Simulation summary

Calculations on TiMoN (I-4m2, no. 119) (+1.6% biaxial strain in the (001) plane, other dimensions held) with PET-OMat-S (machine-learned potential) yield an elastic strain energy of 10.46 meV per atom and a direction-averaged in-plane stress σ_ip (positive for tension) of 8.055 GPa.